Computed values

| formula | case | method | remark | C_Q(⁶⁷Zn) [MHz] |
|---|---|---|---|---|
| amorphous InGaZnO4 | Zn atom (bonded to 4 O; to 5 O without the defect; 3.72 Å from the defect) at an O vacancy (charge +2; the missing O was bonded to 2 In, 1 Ga and 1 Zn; nearest metals Ga at 2.1 Å, In at 2.4 Å, Zn at 2.6 Å, In at 2.8 Å and Zn at 3.2 Å) | HSE06 on r2SCAN geometries | such values missed their lab check; a learned potential made the glass; includes a lasting rearrangement of the glass | 24.8 |